{"compound": "rhombohedral CaCdF4", "space_group": "#166", "system": "(11-20) surface plane, 3.8 Å slab", "method": "HSE06@PBE", "EA [eV]": 2.67}
{"compound": "sinoite (Si2N2O)", "system": "(010) surface plane, 11.1 Å slab", "method": "DFT (PBE)", "EA [eV]": 3.54}
{"compound": "trigonal PbBrI", "space_group": "#156", "system": "nanosheet, 4-layer stack", "method": "WC", "remark": "doubtful", "EA [eV]": 4.48}
{"compound": "zinc-blende SiGe", "space_group": "F-43m", "system": "(110) surface, 13.8 Å film, hydrogen-capped", "method": "HSE06@PBE", "EA [eV]": 3.28}
{"compound": "Ga2AlP2As", "space_group": "P3m1", "system": "(11-20) surface, 3.9 Å film", "method": "DFT (PBE)", "EA [eV]": 3.69}
{"compound": "trigonal ZnPbNP", "space_group": "#156", "system": "(11-20) surface plane, 3.8 Å slab", "method": "DFT (PBEsol)", "EA [eV]": 4.92}
{"compound": "rhombohedral Zr2TiS3Se3", "space_group": "#146", "system": "nanosheet, number of layers: 1", "method": "PBE+D3(BJ)", "EA [eV]": 5.31}
{"compound": "InSb", "system": "thin (110)-oriented layer, thickness t ≈ 9 Å", "method": "HSE06@PBE", "EA [eV]": 3.67}